DFT results

Compound	Space group	Case	Method	Remark	Result	measured
Sn6AuAg2Ni3Pd3	R3, #146	-	r2SCAN	-	atomic volume 18.1 Å³/atom	-
α-PbO2-type tin dioxide	-	under biaxial strain of -3% in the (100) plane	SOGGA	-	reciprocal of the direction-averaged inverse hole effective mass 1.273 m₀; median ħω of optical transitions 8.589 eV; ΔE vs. the undeformed cell 15.12 meV per atom; mean in-plane normal stress in the tension-positive convention -6.723 GPa	-
GaAuAg2F6	C2/m, #12	-	PBEsol	-	bulk modulus B 56 GPa	-
Ru5Cr3	Cmmm, #65	lattice parameters set to Cr3Ni5 values	revTPSS	-	N(E) within ~0.2 eV of E_F 0.988 states/eV per atom	-
Pt5Cr	Pm, #6	-	HSE06	-	N(E) within ~0.4 eV of E_F 0.604 states/eV per atom; largest single-site spin moment (m_max) 3.470 Bohr magnetons	-
Cd2BiPS6	Cmc21	-	PBEsol	-	atomic volume 23.5 Å³/atom	-
Ta2Sn3Te10	P-3m1	-	r2SCAN+rVV10	-	N(E) within ~0.4 eV of E_F 0.491 states/eV per atom	-
chalcopyrite cadmium germanium arsenide	-	-	mBJ	-	calculated electronic band gap 0.57 eV	band gap 0.53 eV (chalcopyrite, 298 K)
Ti4CuMg3N8	P1, #1	-	BLYP	-	N(E) within ~0.4 eV of E_F 0.091 states/eV per atom	-
HfS2I2	P-1	-	r2SCAN+D3(BJ)	-	atomic volume 30.5 Å³/atom	-
RuTiBaO6	P-31m, #162	-	optPBE-vdW	doubtful: it includes the strain energy of another functional's geometry	formation energy -2.25 eV/atom	-
SnGe5Te6	P2/m	-	WC	doubtful: so small a gap may close between the k-points	calculated electronic band gap 0.02 eV	-
C26H16S2	P21/c	-	r2SCAN0	-	calculated electronic band gap 3.81 eV	-
In4SnSb2Se	Ama2	-	PET-OMAD-S (machine-learned potential)	-	bulk modulus B 40 GPa	-
Ti5Ge3Se	P63/mcm	-	PBEsol	-	N(E) within ~0.4 eV of E_F 0.582 states/eV per atom	-
BaCsTeF	P4/nmm, #129	-	PET-MAD-S 1.6+D3(BJ) (machine-learned potential)	without LO-TO splitting	top zone-centre optical mode 230 cm⁻¹	-